Computed values

Crystal	Space group	Case	Method	Remark	Result
NiSi	Pnma	antimony hopping between interstitial positions, short axis b, intermediate axis a, long axis c	PBEsol on r2SCAN geometries	not checked against measurements	migration barrier Em (∥ [010]) 1.77 eV; activation energy for migration in three dimensions 2.42 eV; solution energy at the highest saddle point, relative to bulk Sb 6.35 eV
MoP	P-6m2	vacancy-mediated migration of osmium, substituting for Mo, as a complex with a vacant Mo site	RPBE on r2SCAN geometries	not checked against measurements; a structure wasn't relaxed in its final electronic state; activation energies built on it missed their lab check	activation energy for migration within the (001) plane 3.80 eV; upper bound on the 3D migration barrier 5.27 eV; highest transition-state energy among the impurity hops, referenced to the ground-state impurity–vacancy complex 2.82 eV
NbN	P-6m2	Zn migration by the vacancy mechanism, on Nb's site, paired with a vacancy of Nb	RPBE on r2SCAN geometries	not checked against measurements; activation energies built on it missed their lab check	activation energy for migration within the (001) plane 2.28 eV; upper bound on the 3D migration barrier 3.44 eV; highest transition-state energy among the impurity hops, referenced to the ground-state impurity–vacancy complex 0.79 eV
NbSi2	P6_222	vacancy-mediated migration of hafnium, substituting for Nb, as a complex with a vacant Nb site	RPBE on r2SCAN geometries	not checked against measurements; an upper bound; activation energies built on it missed their lab check	migration barrier Em (∥ [001]) 4.68 eV; upper bound on the 3D migration barrier 4.91 eV; highest transition-state energy among the impurity hops, referenced to the ground-state impurity–vacancy complex 3.98 eV
Ta2N	P-31m	V migration by the interstitial mechanism	r²SCAN	not checked against measurements	activation energy for migration within the (001) plane 0.83 eV; activation energy for migration in three dimensions 0.92 eV; solution energy at the highest saddle point, relative to bulk V 7.33 eV
Ta	P4_2/mnm	nickel hopping between interstitial positions	PBEsol on r2SCAN geometries	not checked against measurements; a lower path may be missing; activation energies built on it missed their lab check	migration barrier Em (∥ [001]) 1.03 eV; upper bound on the 3D migration barrier 1.06 eV
NbC	Fm-3m	magnesium hopping between interstitial positions	PBEsol on r2SCAN geometries	not checked against measurements; the ideal crystal is unstable in this method	activation energy for migration in three dimensions 1.56 eV; solution energy at the highest saddle point, relative to bulk Mg 10.36 eV
theta-Al2O3	C2/m	K migration by the interstitial mechanism, path: the lowest for long-range travel along one line, charge +1	r²SCAN	not checked against measurements	migration barrier Em 0.74 eV; pressure derivative of the migration barrier, dE_m/dP 2.1 Å^3; ∂Em/∂ε_biax in the (001) plane, tensile strain positive -362 meV/%; strain coefficient of the migration energy under uniaxial tension along [100] -126 meV/%
diffusion of the pair of substitutional Al and a vacancy on Co sites along the Σ11 (113)[1-10] symmetric tilt grain boundary in fluorite CoSi2	-	-	GGA-PBEsol	not checked against measurements; the defect's lowest form includes an antisite, and might come apart; a path might leave an antisite behind; may depend on the cell's width; a lower path may exist	ΔEm ([1-10]) 3.47 eV; ΔEm ([33-2]) 3.47 eV; minimum migration barrier over directions, relative to the bulk value 0.87 eV; migration barrier in the easiest direction minus the bulk's, plus the segregation energy -0.92 eV
RuSi	Pm-3m	niobium hopping between interstitial positions	optB86b-vdW on r2SCAN geometries	not checked against measurements; a lower path may be missing	activation energy for migration within the (100) plane 2.27 eV; activation energy for migration in three dimensions 2.29 eV; solution energy at the highest saddle point, relative to bulk Nb 8.75 eV; interstitial migration energy Em along a path that never takes a substitutional site 1.19 eV
theta-TaN	P-6m2	migration of the Sn_Ta–V_Ta pair, path: the lowest for long-range travel	GGA-PBEsol	not checked against measurements	migration barrier Em 4.13 eV
HfN	Fm-3m	Os migration by the interstitial mechanism	r²SCAN	not checked against measurements	activation energy for migration in three dimensions 0.69 eV; solution energy at the highest saddle point, relative to bulk Os 11.01 eV; energy of the true interstitial relative to the lowest-energy configuration, in which it occupies a host site 0.38 eV; interstitial migration energy Em along a path that never takes a substitutional site 0.31 eV
Ru2Al3	I4/mmm	Ga migration by the vacancy mechanism, on Ru's site, paired with a vacancy of Ru	optB86b-vdW on r2SCAN geometries	not checked against measurements; an upper bound; activation energies built on it missed their lab check	activation energy for migration within the (001) plane 3.21 eV; upper bound on the 3D migration barrier 6.10 eV; highest transition-state energy among the impurity hops, referenced to the ground-state impurity–vacancy complex 2.15 eV
Mo2C	Pbcn	vacancy-mediated migration of lithium, on the Mo site, paired with a V_Mo, axes a < c < b	optB86b-vdW on r2SCAN geometries	not checked against measurements; activation energies built on it missed their lab check	migration barrier Em (∥ [100]) 2.91 eV; in-plane (010) migration barrier, upper bound 3.03 eV; upper bound on the 3D migration barrier 3.03 eV; highest transition-state energy among the impurity hops, referenced to the ground-state impurity–vacancy complex 1.35 eV
AuAl2	Fm-3m	vacancy-mediated migration of indium, substituting for Al, as a complex with a vacant Al site	optB86b-vdW on r2SCAN geometries	not checked against measurements; activation energies built on it missed their lab check	activation energy for migration in three dimensions 0.90 eV; highest transition-state energy among the impurity hops, referenced to the ground-state impurity–vacancy complex 0.64 eV
diffusion of the interstitial H along the coincidence interface of NiAl(110) with Ru(0001)	-	commensurate 8:15 supercell, rotated 30°, with Ru strained -0.2%/-2.2%	GGA-PBEsol	the same calculation in r2SCAN missed its lab check; an idealized interface	ΔEm ([001]) 0.49 eV; ΔEm ([1-10]) 0.39 eV; minimum migration barrier over directions, relative to the bulk value -0.17 eV; migration barrier in the easiest direction minus the bulk's, plus the segregation energy -0.79 eV
W2C	P-31m	vacancy-mediated migration of germanium, substituting for W, as a complex with a vacant W site	optB86b-vdW on r2SCAN geometries	not checked against measurements; activation energies built on it missed their lab check	migration barrier Em (∥ [001]) 3.14 eV; upper bound on the 3D migration barrier 3.60 eV; highest transition-state energy among the impurity hops, referenced to the ground-state impurity–vacancy complex 2.88 eV
TiTaN2	I4_1/amd	vacancy-mediated migration of germanium, atomically ordered alloy, impurity substituting for nitrogen and paired with a vacant nitrogen site	optB86b-vdW on r2SCAN geometries	not checked against measurements; activation energies built on it missed their lab check	activation energy for migration within the (001) plane 2.80 eV; upper bound on the 3D migration barrier 2.80 eV; highest transition-state energy among the impurity hops, referenced to the ground-state impurity–vacancy complex 2.89 eV
HfC	Fm-3m	iridium hopping between interstitial positions	r²SCAN	not checked against measurements	activation energy for migration in three dimensions 1.78 eV; solution energy at the highest saddle point, relative to bulk Ir 9.90 eV; energy of the true interstitial relative to the lowest-energy configuration, in which it occupies a host site 0.79 eV; interstitial migration energy Em along a path that never takes a substitutional site 0.99 eV
diffusion of the interstitial N along the (103)[010] symmetric tilt grain boundary in C11b WSi2	-	-	RPBE	not checked against measurements	ΔEm ([010]) 0.78 eV; ΔEm ([-301]) 1.89 eV; minimum migration barrier over directions, relative to the bulk value -0.03 eV; migration barrier in the easiest direction minus the bulk's, plus the segregation energy -1.32 eV
diffusion of the N vacancy along the Σ3 (111)[1-10] symmetric tilt grain boundary in rock-salt TiN	-	-	r²SCAN	not checked against measurements	ΔEm ([1-10]) 3.18 eV; ΔEm ([11-2]) 3.18 eV; minimum migration barrier over directions, relative to the bulk value -0.60 eV; migration barrier in the easiest direction minus the bulk's, plus the segregation energy -0.68 eV
Hf	P6_3/mmc	vacancy-mediated migration of germanium, substituting for Hf, as a complex with a vacant Hf site	r²SCAN	not checked against measurements	activation energy for migration within the (001) plane 0.86 eV; upper bound on the 3D migration barrier 1.07 eV; highest transition-state energy among the impurity hops, referenced to the ground-state impurity–vacancy complex 0.86 eV; solute–vacancy binding energy (positive = attractive) 0.19 eV
diffusion of the pair of substitutional Cu and a vacancy on Ni sites in bulk NiAl	-	-	GGA-PBEsol	the same calculation in r2SCAN missed its lab check	migration activation energy 2.67 eV
c-BN	-	silicon hopping between interstitial positions, path: the lowest for long-range travel, charge +2	HSE	not checked against measurements	migration barrier Em 4.40 eV
IrO2	P4_2/mnm	titanium hopping between interstitial positions	r²SCAN	not checked against measurements; a structure wasn't relaxed in its final electronic state	migration barrier Em (∥ [001]) 0.08 eV; activation energy for migration in three dimensions 1.58 eV; solution energy at the highest saddle point, relative to bulk Ti -2.08 eV
CuAu-I ordered InGaAs2	P-4m2	bromine hopping between interstitial positions, an ordered alloy, path: the lowest for long-range travel within one plane, charge -1	GGA-PBEsol	not checked against measurements	migration barrier Em 0.96 eV; pressure derivative of the migration barrier, dE_m/dP 8.5 Å^3; ∂Em/∂ε_biax in the (001) plane, tensile strain positive -62 meV/%; smallest (signed) strain coefficient of the migration barrier over all orientations, uniaxial tension along tetragonal [100] -97 meV/%; (∂Em/∂ε)_max over orientations, uniaxial stress along [100] in the tetragonal setting, tension positive 40 meV/%
diffusion of the pair of substitutional P and a vacancy on Al sites in bulk Al3Sc	-	-	RPBE	the same calculation in r2SCAN missed its lab check	migration activation energy 1.08 eV
diffusion of the pair of substitutional Mn and a vacancy on Ru sites in bulk CsCl-type RuAl	-	-	RPBE	not checked against measurements	migration activation energy 2.16 eV
TaC	Fm-3m	vacancy-mediated migration of lanthanum, substituting for Ta, as a complex with a vacant Ta site	PBEsol on r2SCAN geometries	not checked against measurements; activation energies built on it missed their lab check	activation energy for migration in three dimensions 5.13 eV; highest transition-state energy among the impurity hops, referenced to the ground-state impurity–vacancy complex 2.99 eV
NiSi2	Fm-3m	tin hopping between interstitial positions	optB86b-vdW on r2SCAN geometries	not checked against measurements	activation energy for migration in three dimensions 1.71 eV; solution energy at the highest saddle point, relative to bulk Sn 6.64 eV
Ti3SiC2	P6_3/mmc	vanadium hopping between interstitial positions	PBEsol on r2SCAN geometries	not checked against measurements	activation energy for migration within the (001) plane 0.91 eV; solution energy at the highest saddle point, relative to bulk V 3.00 eV
Ta4N3	I4/mmm	silicon hopping between interstitial positions, rock-salt (B1) derivative with ordered vacancies	PBEsol on r2SCAN geometries	not checked against measurements; a lower path may be missing	activation energy for migration within the (001) plane 4.61 eV; upper bound on the 3D migration barrier 5.94 eV; solution energy at the highest saddle point, relative to bulk Si 8.26 eV